Computed values

- Ba3HfTi2O9 in P-3m1: GGA-PBE unit cell dimension a 5.764 Å, unit-cell parameter c 7.067 Å, ρ 6.779 g/cc, mean distance to the closest neighbouring atom 2.180 Å, mean separation ⟨d⟩ between barium and its 12 closest neighbors 2.884 Å
- GaAl3N4 in P-42m, Pb incorporated on the Ga sublattice, biaxial ε∥ = -3% on (001), doping level 1/4: GGA-PBEsol substitution energy E_sub 5.13 eV